{"formula": "InAlCTe", "sg": "R3m", "case": "neutral native In interstitial, 28-atom cell, μ_i = μ_i(pure element)", "xc": "PET-OMat-S (machine-learned potential)", "ΔE_f [eV]": 2.30}
{"formula": "Ga2AlAsSb2", "sg": "P3m1", "case": "neutral Sb vacancy (next to 3 Al and 1 Ga), 24-atom cell, μ_i = μ_i(pure element)", "xc": "LDA", "remark": "doubtful: it includes the strain energy of another functional's geometry", "ΔE_f [eV]": 3.23}
{"formula": "SnSi5C6", "sg": "P3m1", "case": "neutral Si vacancy (site 1 of 5), 48-atom cell, μ_i = μ_i(pure element)", "xc": "GGA-PBEsol", "ΔE_f [eV]": 7.31}
{"formula": "2H-WSe2", "case": "neutral W vacancy, supercell of 24 atoms, under selenium-rich conditions", "xc": "GGA-PBE", "remark": "doubtful: it includes the strain energy of another functional's geometry", "ΔE_f [eV]": 2.95}
{"formula": "BeBr2", "sg": "Ibam", "case": "neutral Be interstitial, 30-atom cell, Be-rich", "xc": "PBE+D3(BJ)", "ΔE_f [eV]": 2.63}
{"formula": "Cu2H", "sg": "C2/m", "case": "neutral Cu vacancy, supercell of 36 atoms, under hydrogen-rich conditions", "xc": "r²SCAN", "ΔE_f [eV]": 0.55}
{"formula": "MgCuSn", "sg": "F-43m", "case": "neutral Mg vacancy, 24-atom cell, μ_i = μ_i(pure element)", "xc": "r²SCAN", "remark": "doubtful", "ΔE_f [eV]": 1.89}
{"formula": "w-BN", "case": "neutral B vacancy, +1.5% biaxial (0001) strain, 48-atom supercell, B-rich conditions", "xc": "MACE-MPA-0 (machine-learned potential)", "ΔE_f [eV]": 3.83}
{"formula": "SnGe4SiN8", "sg": "C2/m", "case": "neutral N vacancy (next to 3 Ge and 1 Si), 28-atom cell, μ_i = μ_i(pure element)", "xc": "LDA", "remark": "doubtful: it includes the strain energy of another functional's geometry", "ΔE_f [eV]": 3.32}
{"formula": "WMoS2Te2", "sg": "P-6m2", "case": "neutral Te vacancy, 24-atom cell, μ_i = μ_i(pure element)", "xc": "LDA", "remark": "doubtful: it includes the strain energy of another functional's geometry", "ΔE_f [eV]": 2.00}
{"formula": "ZrTe2", "sg": "P-3m1", "case": "neutral Te vacancy, supercell of 27 atoms, under zirconium-rich conditions", "xc": "PET-MAD-S 1.6 (machine-learned potential)", "remark": "doubtful: it includes the strain energy of another functional's geometry", "ΔE_f [eV]": 0.71}
{"formula": "Be2YNbSi2", "sg": "P-3m1", "case": "neutral interstitial B, +2% biaxial strain in the (0001) plane of the ordered structure, 24-atom supercell, referenced to the pure elements", "xc": "PET-OMat-S (machine-learned potential)", "ΔE_f [eV]": 1.53}